Computed values

| crystal | symmetry | case | method | remark | total magnetic moment per atom [μ_B/atom] |
|---|---|---|---|---|---|
| FeAl | Imma | at 2 gigapascals | DFT (PBEsol) | - | 0.8 |
| TiNbO4 | I-4m2 | - | AM05 | - | 0.1 |
| CaFe2Si2 | I4/mmm | -2% uniaxial strain along [100] | SCAN+rVV10 | - | 0.8 |
| RbCeS2 | R-3m | +1.2% strain applied along the [1-100] axis | HSE06 hybrid DFT | - | 0.2 |
| Cs2MoOF5 | I4mm | - | r2SCAN meta-GGA | - | 0.1 |
| Co2AgAl | P3m1 | -1% strain applied along the [1-100] axis | r2SCAN+rVV10 | - | 0.9 |
| TiNb2Co6Ga3 | Immm | - | DFT (PBEsol) | - | 0.4 |
| Mo4Se3 | R-3m | lattice fixed to that of Bi4Se3 | r2SCAN+rVV10 | - | 0.9 |
| ZrMoSi6 | P4/mmm | lattice fixed to that of ZrMoAl6 | BEEF-vdW | - | 0.1 |
| ScPtNi2 | P4/mmm | at 10 gigapascals | DFT-LDA | - | 0.0 |
| MnRhPtSn | F-43m | - | WC | - | 1.1 |
| CrTiSi3C5 | P3m1 | ε_biax = +1% in the (0001) plane, all other strains zero | DFT-LDA | - | 0.2 |
| FePt5 | Cmmm | - | BLYP+SOC | - | 0.7 |
| Hf2MnRu | Fm-3m | - | DFT (PBEsol) | - | 0.1 |
| VInF3 | Pm-3m | - | DFT (PBEsol) | - | 0.0 |
| wolframite NiWO4 | - | - | r2SCAN+rVV10 | not the ground state | 0.3 |
| Eu2Cu2In | Immm | - | r2SCAN meta-GGA | - | 2.8 |
| L10 MnPd | - | - | TM | - | 0.0 |
| 1T-VS2 | - | - | HSE06+D3(BJ) | - | 0.3 |
| ordered WVS0.5Se3.5 | P3m1 | - | PBEsol+SOC | - | 0.1 |
| LaMnFePb2 | I-4m2 | - | r2SCAN meta-GGA | not the ground state | 1.4 |
| AuNiO2 | R-3m | - | HSE06 hybrid DFT | - | 0.3 |
| Cs2MoOBr5 | I4mm | -3% biaxial strain in the (001) plane | HSE06 hybrid DFT | - | 0.1 |
| Ni7Hg | Fm-3m | - | SCAN | - | 0.6 |
| Cs2KMoBrF5 | I4mm | -3% equibiaxial strain in (001) | HSE06 hybrid DFT | - | 0.3 |
| CrFe2Pd2 | I4/mmm | at 4.5 gigapascals | r2SCAN meta-GGA | doubtful | 0.6 |
| MnCo2In3 | P4/mmm | - | HSEsol | - | 1.2 |
| CaMnF6 | R-3 | +1% equibiaxial strain in (0001) | HISS | - | 0.4 |
| CoTe | P63/mmc | on the lattice of CrTe | r2SCAN+SOC | - | 1.0 |
| NaNiCl3 | R-3 | - | HSE06 hybrid DFT | - | 0.4 |
| YVOSe2 | C2/m | - | HSE06 hybrid DFT | - | 0.4 |
| FeIr2Rh | I-4m2 | at 4 gigapascals | DFT-LDA | - | 0.3 |